r2SCAN+rVV10 gives RbAgPaTe3 [Cmcm] an energy above the ground-state hull of 0.0 meV per atom, a cohesion energy of 4.06 eV/atom, a crystallographic density Dx of 6.52 g/cc and a formation energy E_f calculated with spin–orbit coupling (SOC) of -0.989 eV/atom.

r2SCAN meta-GGA gives Li2Ag2Al [C2/m] a mean Bader basin volume V_Bader of Li of 3.6 Å³, a mean Bader basin volume V_Bader of Ag of 27.4 Å³ and a mean Bader basin volume V_Bader of Al of 16.4 Å³.